With PBEsol on rescaled r²SCAN geometries, we obtain for a Cl interstitial defect (Cl(i)) in tungsten (Im-3m, no. 229) (most stable site, Cl next to 4 W, Cl taken from HCl with release of H2) (remark: not checked against measurements) a solution energy (without zero-point energy) of 8.72 eV and a solution energy (with zero-point energy from r2SCAN) of 8.75 eV.

Calculations on one Ne atom in amorphous phase of AlN (at one cell's lowest site, centred 1.57 Å from the nearest atom of the undisturbed glass, closest contact Ne to Al 2.26 Å) with r²SCAN+rVV10 (remark: not checked against measurements; a learned potential made the glass; bonds of the glass change; counted from a lower form of the glass) yield a solution energy (from the free gas, negative if bound) of 1.23 eV and a zero-point correction to the solution energy of 0.04 eV.

Calculations on a He interstitial defect (He(i)) in scandium trialuminide (Pm-3m, no. 221) (most stable site, He next to 6 Al, He taken from He gas) with r²SCAN (remark: not checked against measurements) yield a solution energy (without zero-point energy) of 3.04 eV and a solution energy (with zero-point energy) of 3.14 eV.

Calculations on Sb_i in amorphous W2N (relaxed from the largest voids, mean over sites) with r²SCAN (remark: not checked against measurements; a learned potential made the glass; the glass settled further at some sites) yield a solution energy (against bulk Sb) of 0.59 eV.

Calculations on one additional Al atom in an amorphous SiOₓ network with x = 1.5 (charge +2, Fermi level at mid-gap, mean over cells' lowest sites) with PBEsol on r²SCAN geometries (remark: not checked against measurements; the glass is a bond-switching model; charge or spin leaves the guest in some cells) yield a solution energy (against bulk Al) of 3.69 eV and a solution energy (against a free Al atom) of -0.12 eV.

With RPBE on rescaled r²SCAN geometries, we obtain for O bound to the N vacancy in dititanium nitride (P42/mnm, no. 136) (O next to 6 Ti, including the vacancy's formation, O taken from O2 gas, removed N referred to the pure element) (remark: not checked against measurements) a solution energy (without zero-point energy) of -1.39 eV and a solution energy (with zero-point energy from r2SCAN) of -1.35 eV.

Calculations on substitutional W on the Ti site (W(Ti)) in pentatitanium trisilicide (P63/mcm, no. 193) (the lowest of the inequivalent sites) with optB86b-vdW on r²SCAN geometries (remark: not checked against measurements) yield a solution energy (against bulk W and bulk Ti) of 0.54 eV.

Calculations on substitutional Ti on the Ta site (Ti(Ta)) in tantalum disilicide (P6222, no. 180) (rich limits set by the pure elements or spontaneous vacancies, ignoring other compounds) with PBEsol on r²SCAN geometries (remark: not checked against measurements) yield a solution energy (Ta-rich, Ti from bulk Ti) of -0.42 eV and a solution energy (Si-rich, Ti from bulk Ti) of -2.16 eV.

With r²SCAN+rVV10 on r²SCAN geometries, we obtain for an extra Al atom in amorphous Na2Si2O5 (charge +1, Fermi level at mid-gap, mean over cells' lowest sites) (remark: not checked against measurements; a learned potential made the glass; charge or spin leaves the guest in some cells) a solution energy (against bulk Al) of -1.51 eV and a solution energy (against a free Al atom) of -5.25 eV.

With DD-PBE0 on r²SCAN geometries, we obtain for an extra In atom in amorphous sp²-bonded BN (charge +3, Fermi level at mid-gap, mean over cells' lowest sites) (remark: not checked against measurements; the glass is a bond-switching model; the glass settled further in some cells; charge or spin leaves the guest in some cells; an electronic state is unsure; this method may prefer other sites) a solution energy (against a free In atom) of 2.04 eV.

Calculations on one H2 molecule in amorphous phase of GeS2 (at one cell's lowest site, centred 3.12 Å from the nearest atom of the undisturbed glass, closest contact H to S 2.98 Å) with rev-vdW-DF2 on r²SCAN+rVV10 geometries (remark: not checked against measurements; a learned potential made the glass) yield a solution energy (from the free gas, negative if bound) of -0.09 eV.

With rev-vdW-DF2 on r²SCAN+rVV10 geometries, we obtain for one Kr atom in densified amorphous SiO2 (at one cell's lowest site, centred 2.95 Å from the nearest atom of the undisturbed glass, closest contact Kr to O 3.03 Å) (remark: not checked against measurements; the glass is a bond-switching model) a solution energy (from the free gas, negative if bound) of 0.08 eV.

Calculations on substitutional Ge on the Al site (Ge(Al)) in titanium trialuminide (I4/mmm, no. 139) (the lowest of the inequivalent sites) with RPBE on r²SCAN geometries (remark: not checked against measurements) yield a solution energy (against bulk Ge and bulk Al) of -0.06 eV.

With r²SCAN+rVV10 on rescaled r²SCAN geometries, we obtain for the bound vacancy–bromine pair in ruthenium metal (P63/mmc, no. 194) (Br next to 12 Ru, including the vacancy's formation, Br taken from HBr with release of H2) (remark: not checked against measurements) a solution energy (without zero-point energy) of 4.45 eV and a solution energy (with zero-point energy from r2SCAN) of 4.44 eV.

With PBE0-D3(BJ) on r²SCAN+rVV10 geometries, we obtain for one NO molecule in amorphous hydrogenated silicon nitride (SiN:H) with 20 atomic percent hydrogen (simulation cell Si44N62H26) (at one cell's lowest site, centred 2.97 Å from the nearest atom of the undisturbed glass, closest contact N to H 2.44 Å) (remark: not checked against measurements; the glass is a bond-switching model; the search can miss sites where the gas takes an electron or reacts; a lower site may be missing) a solution energy (from the free gas, negative if bound) of -0.39 eV.

Calculations on one N2 molecule in non-crystalline SiC hydrogenated to 42 at.% H (cell formula Si40C44H60) (at one cell's lowest site, centred 2.9 Å from the nearest atom of the undisturbed glass, closest contact N to H 2.61 Å) with PBE0-D3(BJ) on r²SCAN+rVV10 geometries (remark: not checked against measurements; the glass is a bond-switching model) yield a solution energy (from the free gas, negative if bound) of -0.32 eV.

With RPBE on r²SCAN geometries, we obtain for an Ag interstitial defect (Ag(i)) in dimolybdenum nitride (I41/amd, no. 141) (remark: not checked against measurements; the host's order may not be its lowest; the perfect host can distort, which makes this less sure; the ideal crystal is unstable in this method; a lower, rearranged form of the interstitial may be missing) a solution energy (against bulk Ag) of 5.47 eV.

Calculations on an extra Ca atom in hydrogenated amorphous silicon carbide (SiC:H) with 42% H (charge 0, mean over cells' lowest sites) with DD-PBE0 on r²SCAN geometries (remark: not checked against measurements; the glass is a bond-switching model; the glass settled further in some cells) yield a solution energy (against a free Ca atom) of -1.59 eV.

Calculations on S trapped at a vacancy in Cu (Fm-3m) (S next to 12 Cu, including the vacancy's formation, S taken from S2 gas) with r²SCAN (remark: not checked against measurements) yield a solution energy (without zero-point energy) of 0.07 eV and a solution energy (with zero-point energy) of 0.07 eV.

Calculations on one H2O molecule in amorphous SiBCN with 8% H (modelled as Si28B24N54C8H10) (at one cell's lowest site, centred 1.93 Å from the nearest atom of the undisturbed glass, closest contact H to N 1.58 Å) with r²SCAN on r²SCAN+rVV10 geometries (remark: not checked against measurements; the glass is a bond-switching model; for the intact gas, which may also react with the glass) yield a solution energy (from the free gas, negative if bound) of -1.01 eV.

Calculations on one Ar atom in amorphous hydrogenated carbon (a-C:H) containing 36 at.% hydrogen (C96H54 model) (at one cell's lowest site, centred 2.8 Å from the nearest atom of the undisturbed glass, closest contact Ar to H 2.80 Å) with r²SCAN+rVV10 (remark: not checked against measurements; the glass is a bond-switching model) yield a solution energy (from the free gas, negative if bound) of -0.28 eV and a zero-point correction to the solution energy of 0.01 eV.

With r²SCAN on r²SCAN+rVV10 geometries, we obtain for one He atom in fluorosilicate glass (SiOF) with 7% F (modelled as Si36F8O68) (at one cell's lowest site, centred 3.16 Å from the nearest atom of the undisturbed glass, closest contact He to O 3.16 Å) (remark: not checked against measurements; the glass is a bond-switching model) a solution energy (from the free gas, negative if bound) of -0.01 eV.

Calculations on substitutional Ag on the W site (Ag(W)) in tungsten carbide (P-6m2, no. 187) with r²SCAN (remark: not checked against measurements) yield a solution energy (against bulk Ag and bulk W) of 5.84 eV.

Calculations on one H2O molecule in amorphous La2O3 (at one cell's lowest site, centred 2.48 Å from the nearest atom of the undisturbed glass, closest contact H to O 1.47 Å) with r²SCAN+rVV10 (remark: not checked against measurements; a learned potential made the glass; for the intact gas, which may also react with the glass; a structure isn't fully relaxed) yield a solution energy (from the free gas, negative if bound) of -1.28 eV and a zero-point correction to the solution energy of 0.07 eV.